Computed values

1. V_O near the m-HfO$_{2}$(001)/a-SiO$_{2}$ interface, 0.6 Å into the amorphous SiO2 from interface 1, at a site bonded to 1 Hf + 1 Si: r²SCAN (remark: one site in one model; a metastable level in HSE06; the same calculation in HSE06 missed its lab check) trap level E$_{t}$(+2/+1) above E$_{V}$ of monoclinic HfO$_{2}$ 4.06 eV, trap level E$_{t}$(+1/0) above E$_{V}$ of monoclinic HfO$_{2}$ 2.63 eV